First-principles data

Q: What does r²SCAN+rVV10 with HSE06 band edges give for I-42m Ag2BaGeS4(001) on P21/c ZrO2(11-1)?
A: The valence-band offset (Ag$_{2}$BaGeS$_{4}$ minus ZrO$_{2}$) is 2.39 eV and the conduction-band offset (Ag$_{2}$BaGeS$_{4}$ minus ZrO$_{2}$) is -1.19 eV.

Task: estimate the r²SCAN+rVV10 with HSE06 band edges result for ZnO(11-20)/ScAl$_{3}$N$_{4}$(010) [wurtzite (11-20)].
Answer: valence-band offset (ZnO minus ScAl$_{3}$N$_{4}$) -0.338 eV and conduction-band offset (ZnO minus ScAl$_{3}$N$_{4}$) -2.86 eV

Q: What does r²SCAN+rVV10 with HSE06 band edges give for Pnma GeSe(100) on Fm-3m BaO(100)?
A: The valence-band offset (GeSe minus BaO) is 0.769 eV and the conduction-band offset (GeSe minus BaO) is -1.13 eV.

Q: What does r²SCAN+rVV10 with HSE06 band edges give for GaSb(110)/BaSnO$_{3}$(110), fit 2?
A: The valence-band offset (GaSb minus BaSnO$_{3}$) is 3.21 eV and the conduction-band offset (GaSb minus BaSnO$_{3}$) is 1.24 eV.

Task: estimate the r²SCAN+rVV10 with HSE06 band edges result for F-43m AlP(110) on Pnnm CaCl2(110), fit 2.
Answer: valence-band offset (AlP minus CaCl$_{2}$) 2.81 eV and conduction-band offset (AlP minus CaCl$_{2}$) -1.97 eV

Q: What does r²SCAN+rVV10 with HSE06 band edges give for F-43m CdS(110) on P63/m Ba4Ta2O9(0001), fit 2?
A: The valence-band offset (CdS minus Ba$_{4}$Ta$_{2}$O$_{9}$) is 0.820 eV and the conduction-band offset (CdS minus Ba$_{4}$Ta$_{2}$O$_{9}$) is -2.67 eV.

Task: estimate the r²SCAN+rVV10 with HSE06 band edges result for Cu$_{3}$VS$_{4}$(100)/SrBi$_{2}$Ta$_{2}$O$_{9}$(100).
Answer: valence-band offset (Cu$_{3}$VS$_{4}$ minus SrBi$_{2}$Ta$_{2}$O$_{9}$) 1.67 eV and conduction-band offset (Cu$_{3}$VS$_{4}$ minus SrBi$_{2}$Ta$_{2}$O$_{9}$) -0.0626 eV

Q: What does r²SCAN+rVV10 with HSE06 band edges give for SiO$_{2}$(001) [P4$_{1}$2$_{1}$2]/AlF$_{3}$(01-12)?
A: The valence-band offset (SiO$_{2}$ minus AlF$_{3}$) is 2.02 eV and the conduction-band offset (SiO$_{2}$ minus AlF$_{3}$) is -1.17 eV.

Q: What does r²SCAN+rVV10 with HSE06 band edges give for rhombohedral Al$_{2}$O$_{3}$(01-12)/YAlO$_{3}$(110)?
A: The valence-band offset (Al$_{2}$O$_{3}$ minus YAlO$_{3}$) is 0.599 eV and the conduction-band offset (Al$_{2}$O$_{3}$ minus YAlO$_{3}$) is 1.44 eV.

Q: What does r²SCAN+rVV10 with HSE06 band edges give for TiO$_{2}$(110) [P4$_{2}$/mnm]/HfSiO$_{4}$(101), fit 3?
A: The valence-band offset (TiO$_{2}$ minus HfSiO$_{4}$) is -0.208 eV and the conduction-band offset (TiO$_{2}$ minus HfSiO$_{4}$) is -4.12 eV.

Task: estimate the r²SCAN+rVV10 with HSE06 band edges result for LaSF(001)/KLaS$_{2}$(10-14).
Answer: valence-band offset (LaSF minus KLaS$_{2}$) -0.819 eV and conduction-band offset (LaSF minus KLaS$_{2}$) -1.91 eV

Q: What does r²SCAN+rVV10 with HSE06 band edges give for LaBO$_{3}$(100)/MoSe$_{2}$(0001), fit 2?
A: The valence-band offset (LaBO$_{3}$ minus MoSe$_{2}$) is -1.62 eV and the conduction-band offset (LaBO$_{3}$ minus MoSe$_{2}$) is 3.71 eV.

Task: estimate the r²SCAN+rVV10 with HSE06 band edges result for PbSe(100)/Li$_{2}$AgSb(100).
Answer: valence-band offset (PbSe minus Li$_{2}$AgSb) -1.28 eV and conduction-band offset (PbSe minus Li$_{2}$AgSb) -1.63 eV

Q: What does r²SCAN+rVV10 with HSE06 band edges give for RbLuS$_{2}$(10-11)/Cu$_{3}$AsS$_{4}$(110)?
A: The valence-band offset (RbLuS$_{2}$ minus Cu$_{3}$AsS$_{4}$) is -0.690 eV and the conduction-band offset (RbLuS$_{2}$ minus Cu$_{3}$AsS$_{4}$) is 1.57 eV.

Task: estimate the r²SCAN+rVV10 with HSE06 band edges result for Ba$_{2}$HfS$_{4}$(110)/CuInS$_{2}$(101).
Answer: valence-band offset (Ba$_{2}$HfS$_{4}$ minus CuInS$_{2}$) -0.790 eV and conduction-band offset (Ba$_{2}$HfS$_{4}$ minus CuInS$_{2}$) -0.356 eV

Task: estimate the r²SCAN+rVV10 with HSE06 band edges result for P21/c Ca3WO6(10-1) on R-3m LaCuO2(01-12).
Answer: valence-band offset (Ca$_{3}$WO$_{6}$ minus LaCuO$_{2}$) -1.80 eV and conduction-band offset (Ca$_{3}$WO$_{6}$ minus LaCuO$_{2}$) -0.995 eV

Q: What does r²SCAN+rVV10 with HSE06 band edges give for P-3m1 Mg3Sb2(01-11) on I4/mcm TlInSe2(100), fit 2?
A: The valence-band offset (Mg$_{3}$Sb$_{2}$ minus TlInSe$_{2}$) is 0.767 eV and the conduction-band offset (Mg$_{3}$Sb$_{2}$ minus TlInSe$_{2}$) is 0.336 eV.

Q: What does r²SCAN+rVV10 with HSE06 band edges give for Zn$_{2}$SnO$_{4}$(010) [spinel (110)]/ScNiSb(110)?
A: The valence-band offset (Zn$_{2}$SnO$_{4}$ minus ScNiSb) is -2.98 eV and the conduction-band offset (Zn$_{2}$SnO$_{4}$ minus ScNiSb) is -0.522 eV.

Q: What does r²SCAN+rVV10 with HSE06 band edges give for Cu$_{2}$MgSiSe$_{4}$(110)/CaO(100)?
A: The valence-band offset (Cu$_{2}$MgSiSe$_{4}$ minus CaO) is 1.22 eV and the conduction-band offset (Cu$_{2}$MgSiSe$_{4}$ minus CaO) is -1.98 eV.

Q: What does r²SCAN+rVV10 with HSE06 band edges give for P-3m1 HfS2(0001) on R-3m RbDyO2(0001) (remark: 4f levels left out)?
A: The valence-band offset (HfS$_{2}$ minus RbDyO$_{2}$) is -0.382 eV and the conduction-band offset (HfS$_{2}$ minus RbDyO$_{2}$) is -3.57 eV.

Task: estimate the r²SCAN+rVV10 with HSE06 band edges result for I4/mmm Ba2ZrO4(001) on P4mm BaTiO3(100).
Answer: valence-band offset (Ba$_{2}$ZrO$_{4}$ minus BaTiO$_{3}$) -0.313 eV and conduction-band offset (Ba$_{2}$ZrO$_{4}$ minus BaTiO$_{3}$) 1.01 eV

Task: estimate the r²SCAN+rVV10 with HSE06 band edges result for La$_{4}$Ti$_{3}$O$_{12}$(01-12)/monoclinic Ga$_{2}$O$_{3}$(100).
Answer: valence-band offset (La$_{4}$Ti$_{3}$O$_{12}$ minus Ga$_{2}$O$_{3}$) 0.541 eV and conduction-band offset (La$_{4}$Ti$_{3}$O$_{12}$ minus Ga$_{2}$O$_{3}$) 0.869 eV

Q: What does r²SCAN+rVV10 with HSE06 band edges give for Pnma CuSbS2(001) on I4/mmm Ca2ZnN2(110)?
A: The valence-band offset (CuSbS$_{2}$ minus Ca$_{2}$ZnN$_{2}$) is -0.822 eV and the conduction-band offset (CuSbS$_{2}$ minus Ca$_{2}$ZnN$_{2}$) is -0.781 eV.

Task: estimate the r²SCAN+rVV10 with HSE06 band edges result for K$_{2}$PtS$_{2}$(001)/monoclinic BiVO$_{4}$(010).
Answer: valence-band offset (K$_{2}$PtS$_{2}$ minus BiVO$_{4}$) 2.23 eV and conduction-band offset (K$_{2}$PtS$_{2}$ minus BiVO$_{4}$) 1.49 eV

Q: What does r²SCAN+rVV10 with HSE06 band edges give for P42/nmc ZrO2(100) on R-3c AlF3(01-12)?
A: The valence-band offset (ZrO$_{2}$ minus AlF$_{3}$) is 7.24 eV and the conduction-band offset (ZrO$_{2}$ minus AlF$_{3}$) is 2.18 eV.

Q: What does r²SCAN+rVV10 with HSE06 band edges give for HfPdSn(100)/MnO(100)?
A: The valence-band offset (HfPdSn minus MnO) is 1.15 eV and the conduction-band offset (HfPdSn minus MnO) is -1.28 eV.

Task: estimate the r²SCAN+rVV10 with HSE06 band edges result for cubic GaN(110)/hexagonal MoTe$_{2}$(0001).
Answer: valence-band offset (GaN minus MoTe$_{2}$) -0.855 eV and conduction-band offset (GaN minus MoTe$_{2}$) 0.941 eV

Q: What does r²SCAN+rVV10 with HSE06 band edges give for HfSe$_{2}$(0001)/LaNbO$_{4}$(110)?
A: The valence-band offset (HfSe$_{2}$ minus LaNbO$_{4}$) is 0.233 eV and the conduction-band offset (HfSe$_{2}$ minus LaNbO$_{4}$) is -4.03 eV.

Task: estimate the r²SCAN+rVV10 with HSE06 band edges result for KZnF$_{3}$(110)/La$_{2}$TiO$_{5}$(001), fit 2.
Answer: valence-band offset (KZnF$_{3}$ minus La$_{2}$TiO$_{5}$) -1.79 eV and conduction-band offset (KZnF$_{3}$ minus La$_{2}$TiO$_{5}$) -0.507 eV

Q: What does r²SCAN+rVV10 with HSE06 band edges give for InGaO$_{3}$(10-12)/BaS(100)?
A: The valence-band offset (InGaO$_{3}$ minus BaS) is -2.59 eV and the conduction-band offset (InGaO$_{3}$ minus BaS) is -2.36 eV.

Q: What does r²SCAN+rVV10 with HSE06 band edges give for Ca$_{3}$SnO(110)/InP(110)?
A: The valence-band offset (Ca$_{3}$SnO minus InP) is 1.72 eV and the conduction-band offset (Ca$_{3}$SnO minus InP) is 0.578 eV.

Q: What does r²SCAN+rVV10 with HSE06 band edges give for Cu$_{2}$WS$_{4}$(001)/Ge(110), fit 3?
A: The valence-band offset (Cu$_{2}$WS$_{4}$ minus Ge) is -1.25 eV and the conduction-band offset (Cu$_{2}$WS$_{4}$ minus Ge) is 0.379 eV.